Relaxed structures from a DFT study of Fe on B's site at the As core of the 30° Shockley partial in BAs (F-43m)

They can include metastable forms and reference structures, such as a clean host or a free molecule. Learned potentials proposed many of the starting structures, and made any amorphous part.

The host after the guest has left (288 As and 288 B atoms), relaxed in r2SCAN:
576
Lattice="18.0959 -16.6167 0.8433 17.1672 16.6167 -0.6945 0 0 13.5337" pbc="T T T"
As 10.557 7.949 -0.267
B 12.532 8.634 -0.169
B 24.262 8.644 -0.212
B 14.577 3.101 -0.055
As 14.528 5.175 -0.114
As 20.402 5.177 -0.094
B 16.486 5.863 -0.092
B 22.341 5.876 -0.139
As 16.468 7.936 -0.105
As 22.322 7.938 -0.148
B 18.424 8.623 -0.101
As 12.549 10.718 -0.148
As 18.431 10.695 -0.078
B 14.526 11.397 -0.086
B 20.386 11.383 -0.097
As 18.514 2.412 -0.021
B 20.448 3.109 -0.048
As 14.573 13.472 -0.018
As 20.419 13.456 -0.044
B 16.546 14.166 0.007
B 12.746 0.332 0.097
B 18.601 0.34 0.064
B 22.658 -2.409 0.222
As 10.814 -0.394 0.172
B 10.93 -2.459 0.259
As 24.714 -5.854 0.379
B 9.03 -5.237 0.407
As 9.018 -3.171 0.406
As 26.691 -3.018 0.42
As 7.088 -5.925 0.499
B 26.686 -5.131 0.47
B 5.209 -2.482 0.605
As 5.343 -0.394 0.718
B 28.712 -2.375 0.773
B 3.415 0.34 0.8
As 34.764 -0.357 0.973
B 32.854 0.353 1.02
As 3.561 2.427 0.999
B 5.56 3.104 1.071
As 28.859 -0.296 1.154
As 5.602 5.187 1.151
B 29.118 3.183 1.296
As 29.142 5.232 1.324
B 7.586 5.853 1.317
B 25.254 5.91 1.441
As 25.243 7.958 1.447
B 9.57 8.661 1.389
As 9.626 2.354 1.505
As 27.184 2.521 1.486
As 11.562 5.164 1.496
As 23.324 5.192 1.539
As 13.518 7.942 1.539
As 21.437 2.419 1.645
B 11.599 3.081 1.565
B 23.362 3.126 1.582
As 17.474 5.173 1.609
B 13.53 5.862 1.558
B 19.42 5.862 1.598
As 19.398 7.929 1.587
B 15.485 8.627 1.582
B 21.344 8.617 1.557
As 15.497 10.704 1.607
As 21.341 10.678 1.578
B 17.462 11.392 1.624
B 21.534 0.348 1.729
As 15.582 2.411 1.658
B 17.524 3.103 1.658
As 17.503 13.466 1.683
B 19.463 14.16 1.673
B 17.751 -13.473 1.845
As 13.768 -0.362 1.785
As 19.602 -0.35 1.761
As 25.401 -0.296 1.751
B 15.69 0.34 1.758
As 15.793 -14.173 1.854
As 17.799 -11.402 1.906
B 19.762 -10.711 1.924
As 19.781 -8.637 1.949
B 15.868 -7.946 1.946
As 15.853 -5.878 1.934
B 17.8 -5.186 1.922
As 11.921 -3.146 1.942
As 17.755 -3.115 1.873
B 13.845 -2.434 1.88
B 19.699 -2.422 1.87
B 9.802 0.299 1.864
B 13.917 -10.699 1.958
As 13.922 -8.637 1.977
B 21.746 -7.95 1.991
As 21.74 -5.872 1.973
B 11.95 -5.213 1.984
B 23.703 -5.173 2.035
As 23.67 -3.094 1.964
B 25.623 -2.359 2.02
As 25.699 -8.662 2.137
B 10.027 -7.984 2.062
As 10.02 -5.936 2.063
As 27.681 -5.855 2.207
B 6.116 -5.262 2.22
B 8.047 -2.565 2.164
B 27.171 0.569 2.173
As 6.119 -3.213 2.268
B 29.668 -5.194 2.376
As 29.709 -3.114 2.45
B 31.713 -2.442 2.526
As 8.039 -0.561 2.529
As 2.406 -0.362 2.481
B 0.48 0.348 2.534
B 6.239 0.333 2.466
As 31.906 -0.356 2.696
B 30.03 0.347 2.777
As 6.533 2.396 2.778
As 30.084 2.451 2.927
B 28.169 5.928 3.036
B 8.571 3.033 3.097
B 26.211 3.286 3.138
As 8.577 5.139 3.059
As 26.209 5.291 3.131
As 10.556 7.951 3.117
B 10.556 5.853 3.151
B 22.345 5.869 3.244
As 22.323 7.93 3.235
B 12.531 8.637 3.216
B 24.268 8.616 3.171
As 12.547 10.722 3.239
As 12.632 2.401 3.301
As 24.329 2.457 3.277
B 14.581 3.104 3.326
B 20.453 3.105 3.335
As 14.53 5.176 3.269
As 20.405 5.173 3.289
B 16.486 5.864 3.291
As 16.467 7.936 3.278
B 18.423 8.623 3.282
As 18.428 10.694 3.305
B 14.525 11.399 3.302
B 20.38 11.381 3.286
As 20.405 13.452 3.341
B 18.612 0.341 3.447
B 24.365 0.367 3.389
As 18.517 2.411 3.362
As 14.57 13.475 3.372
B 16.547 14.166 3.396
As 18.708 -14.178 3.52
B 20.686 -13.481 3.543
As 10.909 -0.389 3.536
As 16.675 -0.353 3.468
As 22.481 -0.338 3.458
B 12.801 0.331 3.46
B 14.851 -13.465 3.574
As 14.883 -11.397 3.628
As 20.737 -11.407 3.613
B 16.833 -10.708 3.609
As 16.845 -8.637 3.632
B 18.799 -7.947 3.636
As 18.787 -5.876 3.623
B 14.869 -5.189 3.626
B 20.742 -5.186 3.644
As 14.827 -3.121 3.58
As 20.698 -3.114 3.587
B 10.943 -2.474 3.639
B 16.763 -2.424 3.552
B 22.645 -2.408 3.609
B 22.714 -10.728 3.676
As 11.003 -8.641 3.744
As 22.736 -8.642 3.698
B 12.946 -7.949 3.68
As 12.93 -5.888 3.671
B 24.71 -7.954 3.795
As 24.716 -5.856 3.761
B 9.056 -5.308 3.784
As 9.056 -3.286 3.78
As 26.705 -3.033 3.798
As 7.096 -5.949 3.881
B 26.692 -5.139 3.851
B 5.178 -2.474 3.99
B 27.231 0.564 3.997
B 28.739 -2.393 4.135
As 5.23 -0.373 4.12
B 3.348 0.351 4.206
As 34.765 -0.356 4.377
As 28.988 -0.32 4.416
B 32.839 0.35 4.427
As 3.55 2.434 4.389
B 5.555 3.11 4.464
As 5.598 5.189 4.539
B 29.136 3.192 4.643
As 27.216 2.513 4.716
As 29.148 5.236 4.693
B 7.583 5.854 4.702
B 9.569 8.661 4.775
As 9.651 2.363 4.882
B 11.611 3.09 4.947
As 11.568 5.169 4.878
As 23.322 5.194 4.933
B 13.533 5.864 4.94
B 25.253 5.913 4.857
As 13.521 7.942 4.922
As 25.241 7.96 4.856
B 21.346 8.618 4.938
As 25.527 -0.281 5.011
As 15.579 2.411 5.043
As 21.434 2.42 5.037
B 17.523 3.103 5.041
B 23.357 3.128 4.973
As 17.473 5.173 4.992
B 19.42 5.863 4.98
As 19.399 7.93 4.969
B 15.487 8.627 4.965
As 15.499 10.701 4.99
As 21.344 10.681 4.957
B 17.463 11.389 5.008
As 8.097 -0.566 5.131
B 21.517 0.347 5.135
As 17.505 13.463 5.069
B 19.463 14.159 5.06
As 15.79 -14.175 5.244
B 17.751 -13.476 5.232
As 13.753 -0.363 5.185
As 19.594 -0.351 5.162
B 9.908 0.311 5.193
B 15.683 0.34 5.151
As 17.799 -11.403 5.291
B 13.92 -10.696 5.336
B 19.763 -10.713 5.307
As 19.782 -8.637 5.332
B 15.869 -7.945 5.328
As 15.854 -5.878 5.317
B 17.799 -5.186 5.306
As 11.918 -3.145 5.333
As 17.754 -3.116 5.257
As 23.683 -3.082 5.342
B 13.842 -2.434 5.269
B 19.697 -2.422 5.256
As 13.924 -8.636 5.358
B 21.748 -7.949 5.374
As 21.744 -5.868 5.356
B 11.949 -5.212 5.374
B 23.71 -5.167 5.416
B 25.648 -2.346 5.384
As 25.697 -8.662 5.522
B 10.026 -7.981 5.465
As 10.019 -5.933 5.471
B 8.072 -2.572 5.462
As 27.678 -5.853 5.594
B 6.121 -5.256 5.594
As 6.132 -3.204 5.631
B 29.661 -5.188 5.765
As 29.697 -3.103 5.845
B 6.347 0.314 5.793
B 31.695 -2.434 5.917
As 2.398 -0.364 5.881
B 0.49 0.349 5.929
As 31.812 -0.342 6.107
B 29.861 0.383 6.196
As 6.557 2.383 6.15
As 30.035 2.465 6.316
As 8.581 5.137 6.44
B 28.179 5.901 6.416
B 8.58 3.027 6.476
B 26.272 3.114 6.51
As 26.245 5.196 6.508
B 10.557 5.851 6.533
As 10.557 7.949 6.499
B 22.341 5.876 6.628
As 22.322 7.938 6.619
B 12.532 8.634 6.598
B 24.262 8.644 6.555
As 12.549 10.718 6.619
B 24.514 0.379 6.738
As 12.624 2.401 6.688
As 18.514 2.412 6.746
As 24.351 2.438 6.653
B 14.577 3.102 6.711
B 20.448 3.109 6.719
As 14.528 5.175 6.653
As 20.402 5.177 6.673
B 16.486 5.863 6.675
As 16.468 7.936 6.662
B 18.424 8.623 6.666
As 18.431 10.695 6.689
B 14.526 11.397 6.681
B 20.386 11.383 6.669
As 14.573 13.472 6.749
As 20.419 13.456 6.723
As 22.56 -0.339 6.819
B 18.601 0.34 6.831
B 16.546 14.166 6.774
As 18.712 -14.177 6.907
B 20.685 -13.477 6.932
B 16.763 -2.425 6.936
As 10.814 -0.394 6.939
As 16.676 -0.353 6.852
B 12.746 0.332 6.864
B 14.829 -13.472 6.96
As 14.875 -11.4 7.012
As 20.737 -11.405 6.999
B 16.829 -10.71 6.992
As 16.844 -8.638 7.015
B 18.799 -7.947 7.019
As 18.788 -5.874 7.006
B 14.871 -5.193 7.009
B 20.745 -5.184 7.027
As 14.829 -3.125 6.963
As 20.704 -3.109 6.969
B 10.93 -2.46 7.026
B 22.658 -2.409 6.989
B 22.713 -10.724 7.061
As 11.006 -8.664 7.127
As 22.736 -8.64 7.083
B 12.946 -7.958 7.063
As 12.933 -5.894 7.054
As 24.714 -5.854 7.145
B 24.709 -7.952 7.179
B 9.03 -5.237 7.174
B 26.686 -5.131 7.237
As 9.018 -3.172 7.172
As 26.691 -3.018 7.187
As 7.088 -5.925 7.266
B 5.209 -2.482 7.372
B 28.712 -2.375 7.54
As 5.344 -0.394 7.484
B 3.415 0.34 7.567
As 34.765 -0.357 7.74
B 32.854 0.353 7.787
As 3.562 2.427 7.765
B 5.561 3.104 7.838
As 28.859 -0.296 7.921
As 5.602 5.186 7.918
B 29.118 3.183 8.063
As 29.142 5.232 8.091
B 7.586 5.853 8.084
B 25.254 5.91 8.208
As 25.242 7.958 8.213
B 9.57 8.66 8.156
As 9.625 2.354 8.271
As 27.184 2.521 8.253
B 11.599 3.081 8.332
B 23.362 3.126 8.349
As 11.562 5.164 8.263
As 23.324 5.192 8.306
B 13.53 5.862 8.325
As 13.518 7.942 8.306
B 15.485 8.627 8.349
B 21.344 8.617 8.324
As 21.341 10.678 8.345
As 15.582 2.411 8.425
As 21.437 2.419 8.412
B 17.524 3.103 8.425
As 17.474 5.173 8.376
B 19.42 5.862 8.365
As 19.398 7.929 8.354
As 15.498 10.704 8.374
B 17.462 11.392 8.391
B 19.464 14.16 8.439
As 19.602 -0.35 8.528
As 25.401 -0.296 8.518
B 15.69 0.34 8.525
B 21.534 0.348 8.495
As 17.503 13.466 8.45
As 15.793 -14.173 8.621
B 17.751 -13.473 8.612
As 17.755 -3.115 8.64
B 13.845 -2.434 8.647
B 19.699 -2.422 8.636
As 13.768 -0.362 8.552
B 9.801 0.299 8.63
As 17.799 -11.402 8.673
B 13.917 -10.699 8.725
B 19.762 -10.711 8.691
As 13.922 -8.637 8.743
As 19.781 -8.637 8.716
B 15.868 -7.946 8.712
As 15.853 -5.878 8.701
As 21.74 -5.872 8.74
B 17.8 -5.186 8.689
As 11.921 -3.146 8.709
As 23.67 -3.094 8.731
B 10.027 -7.984 8.829
B 21.746 -7.95 8.758
As 10.02 -5.936 8.83
B 11.951 -5.213 8.751
B 23.703 -5.173 8.802
B 25.623 -2.359 8.787
As 25.699 -8.662 8.904
B 8.046 -2.565 8.93
B 27.171 0.569 8.939
As 27.681 -5.855 8.974
B 6.116 -5.262 8.987
As 6.119 -3.213 9.035
B 29.668 -5.194 9.142
As 29.709 -3.114 9.217
As 2.407 -0.362 9.248
B 6.239 0.333 9.233
B 31.713 -2.442 9.293
As 8.039 -0.561 9.294
B 0.48 0.348 9.301
As 31.906 -0.356 9.463
B 30.03 0.348 9.544
As 6.533 2.396 9.544
As 30.084 2.45 9.694
As 8.577 5.14 9.826
B 28.169 5.928 9.802
B 8.571 3.033 9.864
B 26.211 3.286 9.905
As 26.209 5.291 9.898
B 10.556 5.853 9.918
As 10.556 7.951 9.884
B 24.268 8.616 9.938
As 24.329 2.457 10.044
As 14.53 5.176 10.036
B 22.345 5.869 10.011
As 16.467 7.936 10.045
As 22.323 7.93 10.002
B 12.531 8.637 9.983
B 18.423 8.623 10.049
As 12.547 10.722 10.005
As 12.632 2.401 10.067
As 18.517 2.411 10.129
B 14.581 3.104 10.093
B 20.453 3.105 10.102
As 20.405 5.173 10.056
B 16.486 5.864 10.058
As 18.428 10.694 10.072
B 14.525 11.399 10.069
B 20.38 11.381 10.053
As 14.57 13.475 10.139
As 20.406 13.452 10.108
As 16.675 -0.353 10.235
As 22.481 -0.338 10.225
B 12.801 0.331 10.227
B 18.612 0.341 10.214
B 24.365 0.367 10.156
B 16.547 14.166 10.163
As 18.708 -14.178 10.287
B 14.851 -13.466 10.341
B 20.686 -13.482 10.31
As 14.827 -3.121 10.347
B 16.763 -2.424 10.319
As 10.908 -0.389 10.302
As 14.883 -11.397 10.395
As 20.737 -11.407 10.38
B 16.833 -10.708 10.376
B 22.714 -10.728 10.443
As 16.845 -8.637 10.399
B 12.946 -7.949 10.447
B 18.799 -7.947 10.403
As 12.93 -5.888 10.438
As 18.787 -5.876 10.39
B 14.869 -5.189 10.393
B 20.742 -5.186 10.411
As 20.698 -3.114 10.354
B 10.942 -2.474 10.406
B 22.645 -2.408 10.376
As 11.003 -8.64 10.511
As 22.736 -8.642 10.465
As 24.716 -5.856 10.528
As 9.056 -3.286 10.547
B 24.71 -7.954 10.562
As 7.096 -5.949 10.647
B 9.056 -5.307 10.551
B 26.692 -5.139 10.618
As 26.705 -3.033 10.565
B 5.179 -2.474 10.756
B 27.232 0.564 10.764
B 28.739 -2.393 10.902
As 5.23 -0.373 10.887
B 3.349 0.351 10.974
As 34.765 -0.356 11.144
As 28.988 -0.32 11.183
B 32.839 0.35 11.194
As 3.55 2.434 11.156
B 5.555 3.11 11.231
As 5.598 5.189 11.306
B 29.136 3.192 11.41
As 27.216 2.513 11.483
As 29.148 5.236 11.46
B 7.583 5.854 11.469
B 9.569 8.661 11.542
As 9.652 2.364 11.649
As 11.568 5.169 11.645
B 25.253 5.913 11.623
As 25.241 7.96 11.623
B 11.611 3.09 11.714
B 23.357 3.128 11.74
As 23.322 5.194 11.7
B 13.533 5.864 11.707
B 19.42 5.863 11.747
As 13.521 7.942 11.689
As 19.399 7.93 11.736
B 15.487 8.627 11.732
B 21.346 8.618 11.705
As 21.344 10.681 11.724
As 25.527 -0.281 11.778
As 15.579 2.411 11.81
As 21.434 2.42 11.804
B 17.523 3.103 11.808
As 17.473 5.173 11.759
As 15.499 10.701 11.757
B 17.463 11.389 11.775
As 17.505 13.463 11.836
B 19.463 14.159 11.827
As 8.097 -0.565 11.897
As 19.594 -0.351 11.928
B 15.683 0.34 11.918
B 21.517 0.347 11.902
As 15.79 -14.175 12.011
B 17.751 -13.476 11.999
As 17.754 -3.116 12.024
B 13.842 -2.434 12.035
B 19.697 -2.422 12.022
As 13.752 -0.362 11.951
B 9.907 0.312 11.96
As 17.799 -11.403 12.057
B 13.92 -10.696 12.103
B 19.763 -10.713 12.074
As 13.924 -8.636 12.125
As 19.782 -8.637 12.099
B 15.869 -7.945 12.095
B 21.748 -7.949 12.141
As 15.854 -5.878 12.084
As 21.744 -5.868 12.122
B 11.949 -5.212 12.141
B 17.799 -5.186 12.072
As 11.917 -3.145 12.1
As 23.683 -3.082 12.109
B 10.025 -7.981 12.232
As 10.019 -5.933 12.237
B 23.71 -5.167 12.182
B 8.072 -2.572 12.229
B 25.648 -2.346 12.151
As 25.697 -8.662 12.289
As 27.678 -5.853 12.36
B 6.121 -5.256 12.361
As 6.132 -3.204 12.398
B 29.661 -5.188 12.532
As 29.697 -3.103 12.612
As 2.398 -0.363 12.649
B 6.347 0.315 12.56
B 31.695 -2.434 12.684
B 0.49 0.349 12.696
As 31.812 -0.342 12.874
As 6.557 2.384 12.917
B 29.861 0.383 12.963
As 30.035 2.465 13.083
B 8.58 3.027 13.243
As 8.581 5.137 13.207
B 28.179 5.901 13.183
B 26.272 3.114 13.277
As 26.245 5.196 13.274
B 10.557 5.851 13.3
As 24.351 2.438 13.42
B 24.514 0.379 13.505
As 12.624 2.401 13.455
As 16.676 -0.353 13.619
As 22.56 -0.339 13.586
As 18.712 -14.177 13.673
B 14.829 -13.472 13.727
B 20.685 -13.477 13.698
As 14.829 -3.124 13.73
As 20.704 -3.109 13.735
B 16.763 -2.425 13.703
As 14.875 -11.4 13.779
As 20.737 -11.404 13.766
B 16.829 -10.71 13.759
B 22.713 -10.724 13.828
As 16.844 -8.638 13.782
As 22.736 -8.64 13.85
B 12.946 -7.958 13.83
B 18.799 -7.947 13.786
As 12.933 -5.894 13.821
As 18.788 -5.874 13.773
B 14.871 -5.193 13.775
B 20.745 -5.184 13.794
As 11.006 -8.665 13.894
B 24.709 -7.952 13.946
